DFT results

Cs2TlTiBr6 [P-1, #2] was studied in r2SCAN+U+rVV10, where its effective density of states in the valence band at 300 K equals 1.3e+20 cm⁻³, its VB1–VB2 splitting in the spin channel of the VBM equals 0.62 eV and its absolute VBM↑–VBM↓ separation equals 0.69 eV.